DFT results

Within r²SCAN, Ca7Mg in Fm-3m is found to have a CIELAB lightness L* of 90, a redness (a*) of -2, a yellowness (b*) of 7 and a CIELAB chroma C* of 8.
ScHfGe in P4/nmm was studied in r²SCAN, where its CIELAB lightness L* equals 77, its redness (a*) equals -2, its yellowness (b*) equals -1 and its CIELAB chroma C* equals 2.
Within r²SCAN, CaIn5 in Cmmm is found to have a CIELAB lightness L* of 92, a redness (a*) of 0.00, a yellowness (b*) of 0.00 and a CIELAB chroma C* of 0.00.
Within r2SCAN+rVV10, orthorhombic AuSr₂As in Amm2, No. 38 is found to have a CIELAB lightness L* of 69, a redness (a*) of -6, a yellowness (b*) of -1 and a CIELAB chroma C* of 6.